DFT results

Within SevenNet-l3i5 (machine-learned potential), hexagonal Cd1 Pd1 Sr1 (space group P-6m2) is found to have a bulk modulus of 38 GPa.
Within MACE-MPA-0 (machine-learned potential), Ir2CuAl (space group Fm-3m) is found to have a bulk modulus of 239 GPa.
triclinic Hf1 Pt1 S5 Se1 Sn1 (space group P1) was studied in rVV10, where its bulk modulus equals 35 GPa.
Within PET-OMat-S (machine-learned potential), monoclinic Pd3 Pt1 Si4 Zn2 (space group C2) is found to have a bulk modulus of 122 GPa.
triclinic S2 Se2 Te1 Ti1 (space group P-1) was studied in rVV10, where its bulk modulus equals 36 GPa.
orthorhombic Co1 Ge1 Pt1 Si1 (space group Pmn21) was studied in DFT (PBEsol), where its bulk modulus equals 186 GPa.
Within HISS, monoclinic Ti1 Zn10 Zr1 (space group C2/m) is found to have a bulk modulus of 94 GPa.
Within DFT (PBEsol), orthorhombic Ge2 Si4 Ti2 W1 (space group C222) is found to have a bulk modulus of 169 GPa.
tetragonal Bi4 Cd2 Si1 Sn1 (space group I-4) was studied in DFT (PBEsol), where its bulk modulus equals 39 GPa.
Within Stillinger-Weber (force field), triclinic Cd4 S3 Te2 Zn1 (space group P1) is found to have a bulk modulus of 57 GPa.
YHS2 (space group Pmn21) was studied in rVV10, where its bulk modulus equals 30 GPa.
rhombohedral Cu3 S3 Ta1 Te1 (space group R3m) was studied in PET-MAD-S 1.6 (machine-learned potential), where its bulk modulus equals 40 GPa.
InAl3P2SbAs (space group Cm) was studied in PBE0, where its bulk modulus equals 72 GPa.
Within MACE-MPA-0 (machine-learned potential), tetragonal Co4 Si1 (space group I4/m) is found to have a bulk modulus of 214 GPa.
orthorhombic Pd1 Ta3 (space group Cmmm) was studied in r2SCAN meta-GGA, where its bulk modulus equals 209 GPa.
Sc2HfIn3 (space group P4/mmm) was studied in DFT (PBEsol), where its bulk modulus equals 84 GPa.
Within DFT-LDA, orthorhombic Cu1 O4 Sn3 (space group Amm2) is found to have a bulk modulus of 42 GPa.
tetragonal Al3 Ga1 In4 Sb8 (space group P-4m2) was studied in PET-OMat-S (machine-learned potential), where its bulk modulus equals 42 GPa.
Within DFT (PBEsol), orthorhombic Mo3 Nb1 Pt1 Ta3 (space group Pmmm) is found to have a bulk modulus of 248 GPa.
Within PET-OMat-S (machine-learned potential), rhombohedral Mg2 Pt1 Zn3 (space group R-3m) is found to have a bulk modulus of 89 GPa.
monoclinic Ge1 S2 Se2 Si1 (space group C2) was studied in r2SCAN meta-GGA, where its bulk modulus equals 25 GPa.
Within MACE-MPA-0 (machine-learned potential), Ca8N2Sb2TeSe (space group Amm2) is found to have a bulk modulus of 48 GPa.
Within MACE-MPA-0 (machine-learned potential), PbCdSn2S4 (space group P2/m) is found to have a bulk modulus of 57 GPa.
Within PET-OMat-S (machine-learned potential), tetragonal As2 Si1 Sr1 (space group I-42d) is found to have a bulk modulus of 43 GPa.